{"formula": "Sr2Ir", "sg": "Fm-3m", "xc": "PBEsol", "volume [Å3/atom]": 30.3}
{"formula": "Sr2RhZn", "sg": "Amm2", "xc": "SevenNet-l3i5 (machine-learned potential)", "B_0 [GPa]": 38}
{"formula": "Al₂TaHf₃C₂", "sg": "P-3m1", "case": "P-3m1 ordering, 17% unlike pairs", "xc": "HSE06", "calculated E_gap [eV]": 0.00}
{"formula": "MoBa₃Se₆", "sg": "C2/m", "xc": "LDA", "remark": "doubtful: it includes the strain energy of another functional's geometry", "formation energy from the elements [eV atom⁻¹]": -1.16}